Computed values

HfMoSe3Te (space group P3m1) | PBE | density of states within about 0.4 eV of the Fermi energy 0.372 states/eV per atom
ZnCdSSe (space group P3m1), (11$\bar{2}$0) surface plane, 4.0 Å film | PBE0@PBE | E$_{vac}$ − E$_{VBM}$ 7.21 eV
InNiLiMg (space group I$\bar{4}$m2) | PBEsol | cell volume per atom 15.3 A^3/atom
TiZr$_2$Si$_3$O$_{12}$ (space group P2) | PBEsol0 | calculated E$_g$ 6.61 eV